| Crystal | Space group | Case | Theory | Ionisation energy [eV] |
|---|---|---|---|---|
| SnGeO3 | R-3 | (0001) surface | vdW-DF-cx | 5.2 |
| NaGaCl2 | No. 63 | (010)-oriented surface | r²SCAN+rVV10 | 5.2 |
| NaCuSe | No. 129 | (001)-oriented surface | DFT-PBE | 2.5 |
| TlBiCl6 | No. 5 | (001)-oriented surface | vdW-DF3-opt2 | 7.8 |
| Ca2TeI2 | No. 166 | (0001)-oriented surface | r²SCAN+rVV10 | 6.3 |
| LuInSe2 | No. 166 | (0001)-oriented surface | r²SCAN+rVV10 | 4.4 |
| Th2CTeSe | No. 156 | (11-20)-oriented surface | r²SCAN+D4 | 4.8 |
| CuCdI3 | P-3m1 | (0001) surface | optB86b-vdW | 5.1 |
| Rh(AsF6)F2 | No. 2 | (001)-oriented surface | r²SCAN+rVV10 | 8.8 |
| LiPaO3 | No. 166 | (0001)-oriented surface | r²SCAN+rVV10 | 5.6 |
| KLaBe4N4 | No. 125 | (001)-oriented surface | r²SCAN+rVV10 | 1.4 |
| YNbN2Br2 | No. 13 | (010)-oriented surface | r²SCAN+rVV10 | 6.8 |
| HfSiO4 | No. 141 | (100)-oriented surface | r²SCAN+rVV10 | 7.8 |
| BeInF3 | No. 62 | (001)-oriented surface | r²SCAN+rVV10 | 6.0 |
| YTaON2 | No. 40 | (110)-oriented surface | DFT-r2SCAN | 5.7 |
| ZnAlF5 | No. 71 | (010)-oriented surface | DFT-r2SCAN | 9.9 |
| CuAsO4 | No. 15 | (010)-oriented surface | r²SCAN+rVV10 | 7.8 |
| Li3BiO3 | P-3 | (0001) surface | r²SCAN+D4 | 4.9 |
| marcasite-type FeSe2 | Pnnm | (101) surface, no spin | r²SCAN+rVV10 | 5.0 |
| CsLaSe2 | R-3m | (10-14) surface | r²SCAN+rVV10 | 4.6 |
| K5LiSc6Cl12F12 | No. 4 | (001)-oriented surface | DFT-r2SCAN | 6.3 |
| HgCd2Cl6 | No. 166 | (0001)-oriented surface | r²SCAN+rVV10 | 7.9 |
| CaYCuI6 | No. 149 | (0001)-oriented surface | r²SCAN+rVV10 | 5.5 |
| vacancy-ordered double perovskite Cs2SnCl6 | No. 225 | (111)-oriented surface | r²SCAN+rVV10 | 7.1 |
| Hf2N2Po | No. 71 | (001)-oriented surface | r²SCAN+rVV10 | 4.9 |
| LiBeP | P4/nmm | (001) surface | r²SCAN+rVV10 | 3.2 |
| ScPO4 | No. 63 | (110)-oriented surface | DFT-r2SCAN | 6.1 |
| BaPt | No. 225 | (100)-oriented surface | DFT-PBE | 4.1 |
| PbFCl-type CaHCl | - | (001)-oriented surface | r²SCAN+rVV10 | 6.8 |
| CsInTi2O6 | P-1 | (001) surface | r²SCAN+rVV10 | 3.8 |
| CsCe2As3 | No. 164 | (0001)-oriented surface | r²SCAN+rVV10 | 1.6 |
| Zn2OF2 | No. 164 | (0001)-oriented surface | r²SCAN+rVV10 | 8.1 |